hexagonal In$_{2}$CuCo in P$\bar{6}$m2 was studied in PET-OMat-S (machine-learned potential), where its volume equals 17.2 Å³/atom.